Simulation summary

r2SCAN+rVV10 predicts that a-AlHfON (21.8 at.% Al, 16.4 at.% Hf, 54.4 at.% O and 7.4 at.% N) (remark: a learned potential made the glass) has a material density of 6.424 g/cm³, a Young's modulus E of 161 GPa, an average cation coordination of 5.19, a mean bond length ⟨d⟩ of 1.973 angstrom and an energy of formation from the elements of -3.18 eV per atom.

r2SCAN+rVV10 predicts that a-SiAlON (28.2 at.% Si, 10.4 at.% Al, 39.9 at.% O and 21.5 at.% N) (remark: a learned potential made the glass) has a material density of 2.826 g/cm³, a Young's modulus E of 152 GPa, an average cation coordination of 4.05, a mean bond length ⟨d⟩ of 1.720 angstrom and an energy of formation from the elements of -2.26 eV per atom.

r2SCAN+rVV10 predicts that amorphous tantalum hafnium silicon strontium oxide (Ta0.62Hf0.23Si0.08Sr0.07O2.24) (remark: a learned potential made the glass) has a material density of 7.190 g/cm³, a Young's modulus E of 90.1 GPa, an average cation coordination of 5.69, a mean bond length ⟨d⟩ of 2.030 angstrom and an energy of formation from the elements of -3.20 eV per atom.

r2SCAN+rVV10 predicts that amorphous Si20Ge16Te64 (remark: a learned potential made the glass) has a material density of 4.775 g/cm³, a Young's modulus E of 19.4 GPa, a mean coordination of 2.73, a mean bond length ⟨d⟩ of 2.592 angstrom and an energy of formation from the elements of 0.0310 eV per atom.

r2SCAN+rVV10 predicts that amorphous Hf59Sc41 oxide (remark: a learned potential made the glass) has a material density of 7.445 g/cm³, a Young's modulus E of 147 GPa, an average cation coordination of 6.29, a mean bond length ⟨d⟩ of 2.112 angstrom and an energy of formation from the elements of -3.76 eV per atom.

r2SCAN+rVV10 gives amorphous Hf83Zr12La5 oxide (remark: a learned potential made the glass) a material density of 8.761 g/cm³, a Young's modulus E of 140 GPa, an average cation coordination of 6.44, a mean bond length ⟨d⟩ of 2.133 angstrom and an energy of formation from the elements of -3.71 eV per atom.

a learned potential gives amorphous silicon tantalum aluminum oxide (Si0.5Ta0.42Al0.08O2.17) a mass density ρ_m of 4.206 g/cm³, an atom density of 63.27 atoms/nm³ and a mean coordination of the cations of 4.482.

r2SCAN+rVV10 gives a-Te-As-Ge (34 at.% As and 27 at.% Ge, balance Te) (remark: a learned potential made the glass) a material density of 5.202 g/cm³, a Young's modulus E of 24.8 GPa, a mean coordination of 2.88, a mean bond length ⟨d⟩ of 2.584 angstrom and an energy of formation from the elements of 0.0752 eV per atom.

r2SCAN meta-GGA predicts that amorphous Co77P18B5 (remark: a learned potential made the glass) has a material density of 8.066 g/cm³, a mean coordination of 11.9, a mean bond length ⟨d⟩ of 2.454 angstrom and an energy of formation from the elements of -0.0898 eV per atom.

r2SCAN+rVV10 predicts that amorphous zinc indium silicon magnesium oxide (Zn0.46In0.26Si0.15Mg0.13O1.28) (remark: a learned potential made the glass) has a material density of 5.176 g/cm³, a Young's modulus E of 102 GPa, an average cation coordination of 4.60, a mean bond length ⟨d⟩ of 2.002 angstrom and an energy of formation from the elements of -2.04 eV per atom.

r2SCAN+rVV10 gives a-Te-Si (32 at.% Si, balance Te) (remark: a learned potential made the glass) a material density of 4.453 g/cm³, a Young's modulus E of 18.2 GPa, a mean coordination of 2.65, a mean bond length ⟨d⟩ of 2.550 angstrom and an energy of formation from the elements of 0.0228 eV per atom.

r2SCAN+rVV10 gives amorphous silicon zinc titanium oxide (Si0.63Zn0.19Ti0.18O1.81) (remark: a learned potential made the glass) a material density of 2.886 g/cm³, a Young's modulus E of 64.5 GPa, an average cation coordination of 4.09, a mean bond length ⟨d⟩ of 1.734 angstrom and an energy of formation from the elements of -2.81 eV per atom.

r2SCAN+rVV10 predicts that amorphous hafnium lanthanum zirconium oxide (Hf0.53La0.38Zr0.09O1.81) (remark: a learned potential made the glass) has a material density of 7.843 g/cm³, a Young's modulus E of 116 GPa, an average cation coordination of 6.65, a mean bond length ⟨d⟩ of 2.271 angstrom and an energy of formation from the elements of -3.77 eV per atom.

r2SCAN+rVV10 gives a-AlHfON (36.8 at.% Al, 4.5 at.% Hf, 47.5 at.% O and 11.1 at.% N) (remark: a learned potential made the glass) a material density of 4.094 g/cm³, a Young's modulus E of 177 GPa, an average cation coordination of 4.64, a mean bond length ⟨d⟩ of 1.872 angstrom and an energy of formation from the elements of -2.88 eV per atom.

r2SCAN meta-GGA gives Fe-Co-Zr amorphous alloy (38 at.% Co and 11 at.% Zr, balance Fe) (remark: a learned potential made the glass) a material density of 7.945 g/cm³, a mean coordination of 12.7, a mean bond length ⟨d⟩ of 2.636 angstrom and an energy of formation from the elements of 0.00794 eV per atom.

r2SCAN+rVV10 predicts that amorphous silicon lithium zinc oxide (Si0.57Li0.35Zn0.08O1.395) (remark: a learned potential made the glass) has a material density of 2.597 g/cm³, a Young's modulus E of 75.1 GPa, an average cation coordination of 4.00, a mean bond length ⟨d⟩ of 1.789 angstrom and an energy of formation from the elements of -2.76 eV per atom.

r2SCAN+rVV10 gives a-Te-Ge (12 at.% Ge, balance Te) (remark: a learned potential made the glass) a material density of 5.619 g/cm³, a Young's modulus E of 19.3 GPa, a mean coordination of 2.42 and an energy of formation from the elements of 0.101 eV per atom.

r2SCAN+rVV10 predicts that amorphous hafnium germanium aluminum oxide (Hf0.68Ge0.25Al0.07O1.965) (remark: a learned potential made the glass) has a material density of 7.686 g/cm³, a Young's modulus E of 125 GPa, an average cation coordination of 5.76, a mean bond length ⟨d⟩ of 2.025 angstrom and an energy of formation from the elements of -3.18 eV per atom.

r2SCAN meta-GGA predicts that a-Ta-N (33 at.% N, balance Ta) (remark: a learned potential made the glass) has a material density of 14.62 g/cm³, a mean coordination of 10.3, a mean bond length ⟨d⟩ of 2.729 angstrom and an energy of formation from the elements of -0.609 eV per atom.

r2SCAN+rVV10 predicts that amorphous zirconium hafnium yttrium oxide (Zr0.68Hf0.16Y0.16O1.92) (remark: a learned potential made the glass) has a material density of 6.110 g/cm³, a Young's modulus E of 139 GPa, an average cation coordination of 6.54, a mean bond length ⟨d⟩ of 2.158 angstrom and an energy of formation from the elements of -3.71 eV per atom.

r2SCAN+rVV10 gives a-In-Si-Zn-O (cation ratio In:Si:Zn = 80:13:7) (remark: a learned potential made the glass) a material density of 6.187 g/cm³, a Young's modulus E of 95.5 GPa, an average cation coordination of 5.32, a mean bond length ⟨d⟩ of 2.099 angstrom and an energy of formation from the elements of -1.94 eV per atom.

r2SCAN+rVV10 predicts that amorphous silicon calcium oxide (Si0.54Ca0.46O1.54) (remark: a learned potential made the glass) has a material density of 2.786 g/cm³, a Young's modulus E of 73.4 GPa, an average cation coordination of 5.00, a mean bond length ⟨d⟩ of 2.060 angstrom and an energy of formation from the elements of -3.20 eV per atom.

a learned potential predicts that a-Te-As-Sb-Ge (27 at.% As, 12 at.% Sb and 6 at.% Ge, balance Te) has a mass density ρ_m of 5.516 g/cm³, an atom density of 30.37 atoms/nm³ and a mean coordination number ⟨r⟩ of 2.759.

a learned potential predicts that a-SiYTaON (14.4 at.% Si, 14.4 at.% Y, 8.1 at.% Ta, 48.7 at.% O and 14.5 at.% N) has a mass density ρ_m of 5.078 g/cm³, an atom density of 74.06 atoms/nm³ and a mean coordination of the cations of 5.338.

r2SCAN+rVV10 gives amorphous hafnium yttrium silicon oxide (Hf0.63Y0.27Si0.1O1.865) (remark: a learned potential made the glass) a material density of 7.734 g/cm³, a Young's modulus E of 133 GPa, an average cation coordination of 6.19, a mean bond length ⟨d⟩ of 2.135 angstrom and an energy of formation from the elements of -3.71 eV per atom.

r2SCAN+rVV10 gives a-Ge-Se-As (39 at.% Se and 16 at.% As, balance Ge) (remark: a learned potential made the glass) a material density of 4.848 g/cm³, a Young's modulus E of 38.6 GPa, a mean coordination of 3.06, a mean bond length ⟨d⟩ of 2.465 angstrom and an energy of formation from the elements of -0.0599 eV per atom.

r2SCAN+rVV10 gives amorphous Hf62Si38 oxynitride with 37% N (remark: a learned potential made the glass) a material density of 7.307 g/cm³, a Young's modulus E of 143 GPa, an average cation coordination of 5.23, a mean bond length ⟨d⟩ of 2.001 angstrom and an energy of formation from the elements of -2.65 eV per atom.

r2SCAN+rVV10 gives a-Te-Sb-Ga-Se (37 at.% Sb, 17 at.% Ga and 6 at.% Se, balance Te) (remark: a learned potential made the glass) a material density of 5.658 g/cm³, a Young's modulus E of 25.9 GPa, a mean coordination of 2.99, a mean bond length ⟨d⟩ of 2.769 angstrom and an energy of formation from the elements of -0.115 eV per atom.

a learned potential gives a-S-Ge-As (28 at.% Ge and 27 at.% As, balance S) a mass density ρ_m of 3.451 g/cm³, an atom density of 37.79 atoms/nm³ and a mean coordination number ⟨r⟩ of 2.809.

a learned potential predicts that amorphous Ge22Se44.5Te33.5 has a mass density ρ_m of 4.600 g/cm³, an atom density of 29.51 atoms/nm³ and a mean coordination number ⟨r⟩ of 2.483.

r2SCAN+rVV10 gives amorphous Si5Se95 (remark: a learned potential made the glass) a material density of 4.100 g/cm³, a Young's modulus E of 11.6 GPa, a mean coordination of 2.10, a mean bond length ⟨d⟩ of 2.345 angstrom and an energy of formation from the elements of 0.0185 eV per atom.

r2SCAN+rVV10 predicts that a-Te-Si (46 at.% Si, balance Te) (remark: a learned potential made the glass) has a material density of 4.184 g/cm³, a Young's modulus E of 26.4 GPa, a mean coordination of 2.92, a mean bond length ⟨d⟩ of 2.495 angstrom and an energy of formation from the elements of 0.0499 eV per atom.